First-principles data

Compound; Space group; Case; Method; Remark; Result
Ni₂Al₃; No. 164; Mo substitutional on Al (Mo(Al)), energetically preferred site among the inequivalent ones; PBEsol on r2SCAN geometries; not checked against measurements; defect formation energy of dissolved Mo, chemical potentials fixed by bulk Mo and bulk Al 2.38 eV
rhombohedral lanthanum aluminum oxide; No. 167; Si substitutional on La (Si(La)); r2SCAN with HSE06 band edges; this method missed its lab check; "max. stable charge state q 1 e; lowest stable net charge -1 e"